{"formula": "Ca2NiPtO6", "sg": "P21/c", "case": "at 300 K", "xc": "r²SCAN+U", "wavenumber below which vibrational modes carry 50% of the heat current [cm^-1]": 65, "wavenumber below which vibrational modes carry 90% of the heat current [cm^-1]": 187}
{"formula": "alpha-beryllium chloride", "sg": "Ibam", "case": "n-type carriers", "xc": "HSE06 with spin–orbit coupling", "Seebeck coefficient at 900 K and a carrier concentration of 1e+18 cm⁻³ [μV K⁻¹]": -620, "Seebeck coefficient at 900 K and a carrier concentration of 1e+19 cm⁻³ [μV K⁻¹]": -424, "Seebeck coefficient at 900 K and a carrier concentration of 1e+20 cm⁻³ [μV K⁻¹]": -241, "Seebeck coefficient at 900 K and a carrier concentration of 1e+21 cm⁻³ [μV K⁻¹]": -104}